Task: estimate the PBEsol+DMFT result for Ir2Au3PtFe2 (Pmmm, no. 47) ((010)-plane biaxial strain: +1.6%).
Answer: maximum dynamically screened moment of a d shell in the paramagnetic state 2.786 μ_B and maximum short-time (τ = 0) d-shell moment 2.946 μ_B

Task: estimate the PBEsol+DMFT result for AgPt2Ni3 (Cm, no. 8).
Answer: maximum dynamically screened moment of a d shell in the paramagnetic state 0.470 μ_B, maximum short-time (τ = 0) d-shell moment 1.058 μ_B and quasiparticle mass enhancement factor m*/mb 2.173

Q: What does PBEsol+DMFT give for MnY2S4 (Fd-3m, no. 227) (uniaxial strain ε = +2% along [001])?
A: The maximum dynamically screened moment of a d shell in the paramagnetic state is 4.750 μ_B and the maximum short-time (τ = 0) d-shell moment is 4.777 μ_B.

Task: estimate the PBEsol+DMFT result for Be4RuGe (F-43m).
Answer: maximum dynamically screened moment of a d shell in the paramagnetic state 0.000 μ_B, maximum short-time (τ = 0) d-shell moment 1.314 μ_B and quasiparticle mass enhancement factor m*/mb 1.021

Q: What does PBEsol+DMFT give for Ni5Fe4 (I4/m, no. 87) (under 5 GPa pressure)?
A: The maximum dynamically screened moment of a d shell in the paramagnetic state is 1.848 μ_B and the maximum short-time (τ = 0) d-shell moment is 2.378 μ_B.

Q: What does PBEsol+DMFT give for Ni4CoMn3 (I4/mmm, no. 139)?
A: The maximum dynamically screened moment of a d shell in the paramagnetic state is 3.046 μ_B and the maximum short-time (τ = 0) d-shell moment is 3.341 μ_B.

Q: What does PBEsol+DMFT give for ZrPdHg2 (P4/mmm)?
A: The maximum dynamically screened moment of a d shell in the paramagnetic state is 0.018 μ_B, the maximum short-time (τ = 0) d-shell moment is 0.703 μ_B and the quasiparticle mass enhancement factor m*/mb is 1.006.

Q: What does PBEsol+DMFT give for CoPt5Zn4 (P4/mmm)?
A: The maximum dynamically screened moment of a d shell in the paramagnetic state is 1.816 μ_B and the maximum short-time (τ = 0) d-shell moment is 1.962 μ_B.